First-principles data

Si-N bond breaking by H2O (HF-assisted, aqueous, Si3N4 cluster model Si(NHSiH3)2F-NHSiH3), associative pathway, 3 additional explicit waters, etchant concentration 1 mol/L | ωB97M-V/C-PCM//B3LYP-D4 (remark: this method missed its lab check) | ΔG(separated reactants → reactant complex) at 25 °C: 43.7 kJ/mol | ΔG_TS1 relative to the sum of the isolated reactants (Si–O bond making, T = 25 °C): 58.3 kJ/mol | Gibbs energy change from the separated reactants to the first intermediate (adduct) at 25 °C: 55.0 kJ/mol | ΔG(separated reactants → TS2) at 25 °C with 2 H transfers in TS2: 68.9 kJ/mol | ΔG(separated reactants → adduct Int2) at 25 °C: 27.1 kJ/mol | G(INT3, adduct) − G(separated reactants) at 25 °C: 29.2 kJ/mol
gaseous Ga(CH3O)F2 | ωB97X-D3(BJ) | magnitude of the dipole moment: 2.31 D
bare Cu(111) against amorphous Si3N4 having 4.3 NH2 and 4.3 NH sites per nm², initial uptake of tetrakis(tert-butoxo)hafnium after the inhibitor pyridine (100 Pa; a full layer wherever it stays), p_precursor = 10 Pa | transition-state theory on optB88-vdW//r2SCAN+rVV10 (no better than guessing on published processes) (remark: r2SCAN+rVV10 missed its lab check on sticking probabilities; first steps on ideal surfaces, not a film's selectivity; one patch of a glass that a learned potential made; the limits are for a further step that takes 1 s or no time; the slab has a lower form; this approach missed its lab check on selectivity; uptake on Cu(111) is rough) | lower bound on the orders of magnitude by which uptake is faster on Cu(111) than on Si3N4 at 250 °C: -3.7 | lower bound on the orders of magnitude by which uptake is faster on Cu(111) than on Si3N4 at 350 °C: -4.7 | log10(uptake rate on Cu(111) / uptake rate on Si3N4) at 250 °C, upper limit: -0.7 | log10(uptake rate on Cu(111) / uptake rate on Si3N4) at 350 °C, upper limit: -0.3
In-substituted wurtzite Ga0.75Sc0.25N (16.7% cation-site substitution), stress-free, Ga28Sc12In8N48 SQS supercell, one configuration | HSE06 on r2SCAN+rVV10 geometries (remark: this method missed its lab check) | theoretical band gap (counting any defect levels): 3.07 eV